1. RuCuAl4 (space group I422), (100) surface, 8.9 Å film: PET-MAD-S 1.6 (machine-learned potential) surface formation energy 2.00 J m⁻²
2. TaNbN (space group P4/nmm, #129), (100) face, d_slab = 6.2 Å: DFT (LDA) average DOS within approximately ±0.2 eV of the Fermi level 0.814 states/eV per atom
3. 2H-molybdenum(IV) telluride (space group P6_3/mmc, #194), 2D sheet, 1L: DFT (LDA) ionization potential (IP) 5.15 eV; vs experiment: MoTe2 (P63/mmc): ionisation energy = 4.9 eV ((0001) face, photoemission)
4. Rb3NaH4 (space group Pm-3m, #221): DFT-PBE formation energy -0.11 eV atom⁻¹
5. CsRbPdCl6 (space group F-43m, #216): DFT (LDA) arithmetic mean of the Voigt and Reuss shear moduli 11.42 GPa, Young's modulus (Voigt–Reuss–Hill average) 29.18 GPa, frequency of the highest optical mode at Γ in the computed cell 347.9 cm⁻¹, mixing energy relative to Cs2PdCl6 and Rb2PdCl6 in the Fm-3m structure 3.272 meV atom⁻¹, Poisson's ratio (Voigt–Reuss–Hill average) 0.277, v_L (polycrystal) 3.073 km s⁻¹
6. Ga13C2 (space group R-3m, #166), neutral H interstitial defect, calculated in a cell of 30 atoms: DFT-PBEsol average DOS within approximately ±0.4 eV of the Fermi level 0.207 states/eV per atom
7. Pt2Pd4Si3 (space group Amm2, #38): SevenNet-l3i5 (machine-learned potential) formation energy -0.71 eV atom⁻¹
8. GdInN2 (space group R-3m, #166), (11-20) face, d_slab = 3.5 Å: DFT-PBE magnetic moment per atom 1.75 Bohr magnetons per atom
9. TiCoSi (space group P31m), neutral Si vacancy (next to 3 Co and 6 Ti), 27-atom cell: DFT (LDA) average DOS within approximately ±0.4 eV of the Fermi level 0.688 states/eV per atom
10. C54 titanium disilicide, Sb on the Si site, 4.17% Sb doping, +2.4% biaxial strain in the (001) plane: DFT-PBE average DOS within approximately ±0.4 eV of the Fermi level 0.352 states/eV per atom
11. Mn4S5O3 (space group Pm, #6): PET-OMat-S (machine-learned potential) (remark: not the ground state) θ_D from the mean sound velocity 318.5 K
12. PdNiAu2 (space group P4/mmm, #123), (110) face, d_slab = 4.1 Å: RPBE magnetic moment per atom 0.24 Bohr magnetons per atom
13. KRb3Se2Br6Cl6 (space group R3m, #160): r²SCAN+D3(BJ) (remark: doubtful) orientationally averaged effective hole mass (harmonic average) 2.294 mₑ
14. β-zirconium nitride bromide, 2D sheet, 3-layer-thick film: PET-OMat-S+D3(BJ) (machine-learned potential) energy of cleavage 0.32 J m⁻²
15. InGaSe2, neutral Se vacancy defect (next to 3 Ga) in a sheet, +2% in-plane biaxial strain, 36-atom supercell: HSE06@PBE (remark: doubtful) ionization potential (IP) 5.70 eV
16. Bi2Sb4Te6Se3, sheet: hybrid DFT (HSE06) (remark: doubtful: it includes the strain energy of another functional's geometry) mixing energy relative to isostructural Bi2Sb4Te9 and Bi2Sb4Se9 sheets 12.30 meV atom⁻¹
17. rubidium hexaiodoplatinate(IV) (space group Fm-3m, #225), (111) face, d_slab = 6.4 Å: DFT (r2SCAN) mean NN distance 2.936 Å, film thickness measured between the outermost atomic centers 3.138 Å, shortest nearest-neighbor distance 2.699 Å
18. barium hexafluorostannate (space group R-3, #148): DFT-PBE theoretical energy gap 5.07 eV
19. GeBiSbTe4, Ga on the Ge site in a sheet, 1 of 4 replaced: DFT-PBE (remark: doubtful) work function Φ 4.62 eV
20. CoNi (space group P-6m2, #187), (11-20) face, d_slab = 8.6 Å: DFT (r2SCAN) work function Φ 4.41 eV
21. 2H-ScCuO2 (space group P63/mmc), (11-20) surface, 6.4 Å film: DFT-PBEsol surface formation energy 1.05 J m⁻²
22. LiP5 (space group Pna2_1, #33), (100) face, d_slab = 10.5 Å: DFT-PBEsol (remark: doubtful: it includes the strain energy of another functional's geometry) surface formation energy 0.70 J m⁻²
23. AgSnTeSe (space group R3m, #160), (11-20) face, d_slab = 6.3 Å: DFT-PBE surface formation energy 0.32 J m⁻²
24. PdPb2 (space group I4/mcm, #140), (101) face, d_slab = 8.9 Å: DFT-PBEsol surface formation energy 0.66 J m⁻²